{"formula": "Pb6Sn6S8TeSe3", "sg": "Cm", "xc": "GGA-PBEsol", "energy of mixing from Pb3Sn3S4Se2 and Pb3Sn3S4Te2 in the P3m1 structure [meV/atom]": 3.464}